Computed values

Q: What does DFT-HSE06 give for ZnAgPO4 [I-4]?
A: The unit-cell edge length a is 5.157 angstrom, the length of lattice vector c is 7.609 angstrom, the density ρ is 4.401 g/cm3, the mean NN distance is 1.723 angstrom and the closest atom–atom distance is 1.540 angstrom.

Q: What does r2SCAN+SOC give for a (11-20) slab of ZnPd4Sc2Y [R-3m] (6.8 Å thick film)?
A: The D(E) averaged from about 0.2 eV below to about 0.2 eV above EF is 0.602 states/eV per atom.

Q: What does SCAN+rVV10 give for a (001) slab of CaGeO3 perovskite [Pnma] (5.3 Å thick film)?
A: The E_vac − E_CBM is 2.4 eV.

Task: estimate the r2SCAN+rVV10 result for Mn6GeSn [Pm-3].
Answer: D(E) averaged from about 0.4 eV below to about 0.4 eV above EF 0.576 states/eV per atom, spin polarisation of the electronic states near the Fermi level -55.10 % and maximum site-projected spin moment 3.760 Bohr magnetons

Task: estimate the r2SCAN+D3(BJ) result for P incorporated on the Te sublattice (PTe) in BiYLaTe [R3m] (sublattice concentration 1/7).
Answer: D(E) averaged from about 0.4 eV below to about 0.4 eV above EF 0.405 states/eV per atom

Task: estimate the DFT-PBEsol result for a (11-20) slab of CaSb [R3m] (7.2 Å thick film).
Answer: surface energy σ 0.8 J m⁻²

Q: What does DFT-PBEsol give for the (010) surface of HfNb3C2N2 [Cm] (6.1 Å film) (remark: doubtful: the cells may differ in a second way, such as a distortion that only some of them made, so their differences needn't come from the stated change)?
A: The D(E) averaged from about 0.2 eV below to about 0.2 eV above EF is 0.525 states/eV per atom.

Task: estimate the PBE0-1/3 result for Al3P2Sb [P-4m2].
Answer: theoretical largest gap near EF 2.393 eV and theoretical highest occupied to lowest unoccupied eigenvalue gap 2.393 eV

Q: What does DFT-r2SCAN give for a neutral Sc vacancy in YSc2Cu [Cmcm] (32-atom cell, from the pure elements)?
A: The E_f is 2.0 eV.

Q: What does DFT-PBEsol give for Ga3AlBAs5 [Cm]?
A: The ΔEf is -0.2 eV atom⁻¹.

Task: estimate the DFT-r2SCAN result for Cu2Fe4ZrHf3 [P1].
Answer: volume per atom 15 A^3/atom

Q: What does TASK give for Re incorporated on the Ge sublattice (ReGe) in double perovskite La2MgGeO6 (sublattice concentration 1/4)?
A: The M_tot per cell is 3.003 Bohr magnetons.

Task: estimate the MACE-MPA-0 (machine-learned potential) result for Zr2Hf5N7 [I4/mmm].
Answer: shear modulus (VRH average) 126.9 GPa, VRH-averaged elastic modulus E 329.5 GPa, C11 432.2 GPa, C12 224.4 GPa, C13 158.7 GPa and C33 505.9 GPa

Q: What does DFT-r2SCAN give for a (11-20) slab of VZnLa2O6 [R-3] (5.6 Å thick film)?
A: The E_vac − E_VBM is 3.8 eV.

Task: estimate the PET-OMat-S (machine-learned potential) result for a neutral vacancy on the Si sublattice (VSi) in Al3AuY3Si2 [P31m] (27-atom supercell, referenced to the pure elements).
Answer: E_f 2.1 eV

Q: What does DFT-HSE06 give for an atomically thin sheet of GaIn3TeSe3?
A: The theoretical band gap is 2.1 eV.

Q: What does DFT-r2SCAN give for CuV3Ti2 [R-3m]?
A: The unit-cell edge length a is 4.843 angstrom, the length of lattice vector c is 12.70 angstrom, the density ρ is 6.028 g/cm3, the mean NN distance is 2.579 angstrom and the average distance between Ti and its 16 nearest neighbours is 2.940 angstrom.

Task: estimate the rVV10 result for Cl incorporated on the Te sublattice (ClTe) (site 2 of 2) in In4Te2SeS [R3m] (sublattice concentration 1/8).
Answer: substitution energy -0.5 eV

Q: What does DFT-PBEsol give for a (101) slab of B11 AgTi (8.1 Å thick film)?
A: The work function φ is 4.2 eV.

Q: What does DFT-r2SCAN give for Cu3Ag [C2/m]?
A: The D(E) averaged from about 0.4 eV below to about 0.4 eV above EF is 0.279 states/eV per atom.

Q: What does DFT-r2SCAN give for Cd substituting for Ca in CaCu3 [R-3m] (1 in 8)?
A: The unit-cell edge length a is 4.113 angstrom, the length of lattice vector c is 14.54 angstrom, the doped-site bond distance d_avg, averaged over the 14 nearest neighbours is 3.190 angstrom and the relative change in volume per atom is -1.783 %.

Q: What does DFT (LDA) give for vanadium incorporated on the Si sublattice (site 4 of 4) in SiO2 [C2] (doped with 25% vanadium)?
A: The M_tot per cell is 1 Bohr magnetons and the maximum site-projected spin moment is 0.889 Bohr magnetons.

Task: estimate the DFT-HSE06 result for a neutral vacancy on the Cu sublattice (VCu) in CuY2Se [R-3m] (28 atoms per supercell).
Answer: D(E) averaged from about 0.4 eV below to about 0.4 eV above EF 0.602 states/eV per atom

Task: estimate the DFT-PBEsol result for Hg substituting for In in a sheet of InSbO3 (1 in 6).
Answer: theoretical largest gap near EF 2.732 eV and theoretical highest occupied to lowest unoccupied eigenvalue gap 0.000 eV

Task: estimate the DFT-r2SCAN result for a (001) slab of ScY4As5 [I4/m] (8.5 Å thick film).
Answer: work function φ 3.8 eV

Q: What does DFT-PBEsol give for a (100) slab of AlCoGe [P4/nmm] (5.8 Å thick film)?
A: The surface energy σ is 1.6 J m⁻².

Q: What does r2SCAN+rVV10 give for Fe2GeO5 [Cmcm]?
A: The net magnetization is 1.2 μB/atom.

Q: What does DFT-r2SCAN give for Ga3InBP5 [R3m]?
A: The unit-cell edge length a is 3.798 angstrom and the length of lattice vector c is 47.04 angstrom.

Task: estimate the DFT-HSE06 result for a slab model of the (110) surface of CuWTa2 (≈9 Å thick, Cu → Ag substitution at the outermost Cu sites).
Answer: work function φ 5.0 eV

Q: What does r2SCAN+SOC give for neutral antisite Cd on the Zn sublattice (CdZn) (site 2 of 2) in ZnCdMgSe3 [P3m1] (48-atom supercell, referenced to the pure elements) (remark: doubtful: it includes the strain energy of another functional's geometry)?
A: The E_f is 0.1 eV.

Q: What does HSE12s give for a neutral Ga-on-As antisite (site 4 of 6) in In2Ga5As6Sb [Imm2] (28-atom cell) (remark: doubtful: the moment doesn't fit the electron count, so bands are partly filled on this k-mesh)?
A: The theoretical largest gap near EF is 0.297 eV, the theoretical highest occupied to lowest unoccupied eigenvalue gap is 0.000 eV, the M_tot per cell is 1.25 Bohr magnetons and the maximum site-projected spin moment is 0.244 Bohr magnetons.

Q: What does DFT-PBEsol give for SnMn3 [P63/mmc]?
A: The volume per atom is 13 A^3/atom.